DFT-HSE06 run on vanadium(III) oxide bromide, freestanding sheet, ε_biax = +1% in plane finished: magnetization M = 0.67 μB per atom
rev-vdW-DF2 run on monoclinic copper(II) diselenite in C2/c, no. 15, (010) plane strained biaxially by -1.5% (remark: not the ground state; doubtful: the smearing may have much effect on the result) finished: magnetization M = 0.12 μB per atom